First-principles data

Formula  Symmetry  Functional  Superconducting transition temperature from isotropic Eliashberg theory [K]
hexagonal TcMn₆Os  P6̄m2, no. 187  isotropic Eliashberg theory in PBEsol  11.3